Calculated properties

At the B2GP-PLYP-D3(BJ)//ωB97X-D3(BJ) level, the gas-phase dissociative electron attachment e⁻ + Mg(OEt) → Mg + OEt⁻ (remark: not checked against measurements) shows a thermodynamic threshold energy at 0 K of 0.94 eV.
At the r²SCAN ΔSCF on r²SCAN+rVV10 geometries level, a surface Al atom (bonded to 3 O, and to F of the adsorbate; 0.2 Å above the adsorbate-free surface's top heavy atom) beside intact adsorbed CF3COOH on clean α-Al2O3(0001) surface (θ = 0.73 nm⁻²) (remark: its lab check passed, but had no case like this; at best metastable, as a reacted form is lower; a bond of the surface opens) shows an Al 2p3/2 binding energy shift relative to the substrate peak of 0.27 eV, an Al 2p3/2 BE shift from the substrate line (initial-state part only) of -0.22 eV and a final-state (screening) contribution to the Al 2p3/2 binding energy shift from the substrate line of 0.49 eV.